Crystal	Functional	Remark	Result
interface between Re(0001) and CaWO$_{4}$(001) (scheelite type)	r2SCAN+rVV10	this method failed a lab check: a work of adhesion's change between two substrates	work of separation W$_{sep}$ 1.03 J/m^2; adhesion work (no more than twice the surface energy of the metal) 1.03 J/m^2; θ$_{c}$ 133 degrees
tetragonal BaTiO$_{3}$(110)/zircon-type NbBO$_{4}$(100)	r2SCAN+rVV10	-	work of separation W$_{sep}$ 1.87 J/m^2; shortest nearest-neighbour distance across the interface 2.01 Å; dipole-induced potential shift at the interface -2.15 eV
β-Mo$_{2}$N(001)/cubic SrTiO$_{3}$(100)	r2SCAN+rVV10	-	shortest nearest-neighbour distance across the interface 2.04 Å; dipole-induced potential shift at the interface -0.336 eV
Cu(100) contact to MoTe$_{2}$ monolayer	r2SCAN+rVV10 with HSE06 band edges	this method failed a lab check: a barrier's change between two contacts, against spectra	Schottky barrier to the conduction band 0.542 eV; Schottky barrier to the valence band 0.834 eV
P42/nmc ZrO2(100) on R-3c Ba3W2O9(01-12)	r2SCAN+rVV10 with HSE06 band edges	-	ΔE$_{v}$ (ZrO$_{2}$ relative to Ba$_{3}$W$_{2}$O$_{9}$) 0.245 eV; ΔE$_{c}$ (ZrO$_{2}$ relative to Ba$_{3}$W$_{2}$O$_{9}$) 1.01 eV
film of hexagonal Ti(10-10) on hexagonal BaNiO3(10-10)	r2SCAN+rVV10	this method failed a lab check: work of separation	work of separation W$_{sep}$ 7.50 J/m^2
bcc Cs(100)/L12 NbRh$_{3}$(100)	r2SCAN+rVV10	-	work of separation W$_{sep}$ 1.33 J/m^2; shortest nearest-neighbour distance across the interface 2.97 Å; contact potential difference -2.64 eV
rock-salt LiF(100)/cubic ZnGa$_{2}$O$_{4}$(110)	r2SCAN+rVV10	-	work of separation W$_{sep}$ 0.555 J/m^2; shortest nearest-neighbour distance across the interface 1.87 Å; dipole-induced potential shift at the interface -1.51 eV
P63mc AlN(11-20) on P4/mmm Ca3BN3(110)	r2SCAN+rVV10 with HSE06 band edges	-	ΔE$_{v}$ (AlN relative to Ca$_{3}$BN$_{3}$) -1.19 eV; ΔE$_{c}$ (AlN relative to Ca$_{3}$BN$_{3}$) 3.16 eV
P-3m1 MgCl2(0001) on Fm-3m HfO2(111), fit 2	r2SCAN+rVV10	-	work of separation W$_{sep}$ 0.241 J/m^2; shortest nearest-neighbour distance across the interface 3.12 Å; dipole-induced potential shift at the interface -0.120 eV
interface between CuAu(101) and TeO$_{2}$(101) (paratellurite type)	r2SCAN+rVV10 with HSE06 band edges	-	Schottky barrier to the conduction band 1.45 eV
tetragonal TaAs(103)/cubic CdF$_{2}$(110), fit 3	r2SCAN+rVV10	-	shortest nearest-neighbour distance across the interface 2.03 Å; dipole-induced potential shift at the interface 0.949 eV
cubic GaAs(110)/tetragonal CdSiAs$_{2}$(110)	r2SCAN+rVV10	-	work of separation W$_{sep}$ 1.55 J/m^2; shortest nearest-neighbour distance across the interface 2.40 Å; dipole-induced potential shift at the interface 0.0839 eV
interface between V(110) and KMgF$_{3}$(110) (cubic perovskite type)	r2SCAN+rVV10 with HSE06 band edges	-	Schottky barrier to the conduction band 2.81 eV
orthorhombic GeS(100)/cubic MgS(100) heterojunction	r2SCAN+rVV10 with HSE06 band edges	-	ΔE$_{v}$ (GeS relative to MgS) 1.08 eV; ΔE$_{c}$ (GeS relative to MgS) -1.07 eV
Si(001) contacted by Li	DFT-r2SCAN	-	interface energy per unit area -0.246 J/m^2